Calculated properties

[r2SCAN ΔSCF on r2SCAN+rVV10 geometries] uncovered (0001) face of ruthenium, Cl atom (in Cl3MoO; bonded to Mo, and to 2 Ru of the surface; one of 2 alike) of the adsorbed product of the step MoOCl4 → MoOCl3* + Cl*, surface coverage 0.99 nm⁻² (remark: its lab check passed, but had no case like this; the product may have lower forms): Cl 2p3/2 core-level binding energy relative to E_F (calibrated against one experimental peak) = 198.67 eV
[r2SCAN+rVV10] amorphous Al2O3 with 7.2 OH per 100 Å² of surface, Hf(NO3)4 adsorbed, surface cell area 1.11 nm² (remark: includes a surface proton's move; one patch of a glass that a learned potential made; the slab has a lower form): shortest distance from the molecule's Hf to the surface's O = 2.13 Å, shortest distance from the molecule's O to the surface's H = 2.16 Å, maximum fractional increase in the molecule's Hf-O bond length upon adsorption = 5 %, Bader charge of the adsorbate = -0.16 e
[DFT-r2SCAN] interstitial O near the interface of amorphous HfO2 on amorphous InGaZn4O7, 2.8 Å into the amorphous InGaZn4O7 from interface 1, bonded to 1 In + 1 O + 1 Zn at charge +1, bonded to 1 Ga + 3 Zn at charge -2, Fermi level at the VBM of amorphous InGaZn4O7, against O2 molecules (remark: one site in one model; not checked against measurements): formation energy, charge state +1 = 0.69 eV, formation energy, charge state 0 = 0.83 eV
[DFT-r2SCAN] melt-quenched amorphous InGaZnO4 (quench rate 270 K/ps), Ga atom (neighbours O at 1.84, 1.86 and 1.87 Å; H at 1.59 Å; nearest metal Zn at 2.93 Å; 1.59 Å from the defect) at an O vacancy holding one H (charge -1; as H on metal; the missing O was bonded to 2 In, 1 Ga and 1 Zn; nearest metals Ga at 1.8 Å, Zn at 1.9 Å, In at 2.3 Å, In at 3.5 Å and In at 3.6 Å) (remark: such values missed their lab check; a learned potential made the glass; metals trap two of the electrons, and in HSE06 such forms are almost never as stable as charge +1; includes a lasting rearrangement of the glass): NQCC C_Q for Ga-71 = 18.3 MHz, asymmetry parameter η of the electric field gradient tensor = 0.87
[DFT-r2SCAN] amorphous In2O3, In atom (neighbours O at 2.04, 2.10, 2.10 and 2.32 Å; nearest metal In at 3.16 Å; 1.62 Å from the defect) at an O vacancy holding one H (charge 0; as H on metal; the missing O was bonded to 3 In; nearest metals In at 1.6 Å, In at 2.1 Å, In at 2.4 Å, In at 3.1 Å and In at 3.8 Å) (remark: a learned potential made the glass; this form is never the stable one in HSE06): spin-up minus spin-down s-electron count in the atomic PAW sphere = 0.042 electrons, n_p↑ − n_p↓ within the atomic PAW sphere = 0.040 electrons, d-orbital spin population in the atom's PAW sphere = 0.011 electrons
[PBEsol + Boltzmann transport with electron-phonon scattering] cubic AuLi2Sn (F-43m) (remark: the same calculation in r2SCAN missed its lab check on Hall coefficients for a constant mean free path): 295 K ordinary Hall coeff. (low field, − for electrons, + for holes) = 2.25 ×10⁻¹⁰ m³/C, phonon-limited Hall mobility μ_H at 295 K = 23 cm²/Vs
[r2SCAN-D4//ωB97X-D3(BJ)] gas-phase dissociation TeH(NEtMe) → Te(NEtMe) + H (remark: not checked against measurements): energy required to break the bond at T = 0 K = 2.41 eV
[DFT (LDA)] antipolar orthorhombic (Pbca) Hf0.5Zr0.5O2 with Ti on 12.5% of the cation sites, stress-free, one quasi-random Hf14Zr14Ti4O64 cell (remark: not checked against measurements): short lattice constant of the pseudocubic cell = 4.926 Å, intermediate pseudocubic lattice parameter = 4.984 Å, max(a_pc, b_pc, c_pc) = 5.159 Å
[PBEsol ΔSCF on HSE06 geometries] Si4O5N2 on (001) silicon, Si atom (bonded to 2 O at 1.65 to 1.68 Å and 2 Si at 2.42 to 2.61 Å; 2.5 Å from the defect's centre; 0.1 Å into the Si from the interface) at a Si vacancy (charge -1; spin moment 1 μB; 1.8 Å into the Si from the interface) in a stack (remark: atoms' shifts narrowly missed their lab check; one small model of the interface; the mean of any spin-split line; the frozen core made Si's shifts 12% too large in test molecules): defect-induced shift in the Si 2p binding energy of the same atom = 0.18 eV
[DFT-HSE06] monoclinic zirconia (P2_1/c), O_{i} defect, +1 charge state, S = 1/2, symmetry close to C1 (remark: this charge is never the stable one): sum of O atomic spin populations = 1.03 electrons, sum of Zr atomic spin populations = -0.03 electrons
[r2SCAN+rVV10] free-standing (110) slab of polar orthorhombic (Pca21) Hf0.5Zr0.5O2 with 6 cation layers, polar axis: c, ordering: alternate Hf and Zr planes, adsorbates: none (remark: the same calculation in HSE06 missed its lab check; the k-mesh can miss a band edge): ionisation energy I from bulk E_v (mean of top and bottom faces) = 6.17 eV
[rev-vdW-DF2] the reaction C2* → 2 C* on Si-terminated C49-TiSi2(021) (axes a < c < b): breaking C–C bond length in the transition state = 1.94 Å, magnitude of the TS imaginary frequency with the slab atoms held fixed = 336 1/cm, transition-state net Bader charge of the adsorbate = -3.62 e, ZPE difference between transition state and initial state = -0.06 eV